[ωB97X-V] pre-reaction complex of the gas-phase ligand exchange WH₃(O)F + BH₃ → WH₄(O) + BH₂F, spin multiplicity 1: W–B bond length (additional bond between the reactants) = 2.22 angstrom, Mayer bond order for the additional inter-reactant W-B bond = 0.55, W–H bond length (additional bond between the reactants) = 2.17 angstrom, Mayer bond order for the additional inter-reactant W-H bond = 0.16, H–B bond length (additional bond between the reactants) = 1.31 angstrom, Mayer bond order for the additional inter-reactant H-B bond = 0.54